r2SCAN meta-GGA gives DyNi4In6 (I-42m, No. 121) an E_f of -0.3 eV atom⁻¹.

r2SCAN meta-GGA gives the (10-10) Mg2TiIr3 surface (P-3m1, No. 164) a WF of 4.0 eV.

r2SCAN meta-GGA predicts that MgZr2Cu (P4/mmm, No. 123) has a density ρ of 5.60 g/cc, a formation energy ΔEcp relative to the most competing phases of 103 meV atom⁻¹, an atomization energy per atom of 4.25 eV atom⁻¹ and a density of states at the Fermi level of 0.49 per eV per atom.

r2SCAN+rVV10 predicts that half-Heusler ScPdBi has a density ρ of 8.95 g/cc, a formation energy ΔEcp relative to the most competing phases of -137 meV atom⁻¹ and an atomization energy per atom of 4.65 eV atom⁻¹.